DFT results

Q: What does PET-OMat-S (machine-learned potential) give for Fe substituting for Mn in MnCo2Al4 (R-3m) (1 in 6)?
A: The substitution energy is 0.17 eV.

Q: What does r2SCAN meta-GGA give for the $\mathrm{Cl_{O}}$ defect (site 4 of 4) in GeHf$_2$O$_8$Sn (Cmm2, orthorhombic) (substitution level 1/32)?
A: The a-axis lattice constant is 6.789 Å, the b-axis length is 6.653 Å, the lattice constant c is 6.340 Å, the ⟨d$_{NN}$⟩ (dopant site, 3-fold coordination) is 2.428 Å and the change in average atomic volume is 2.746 %.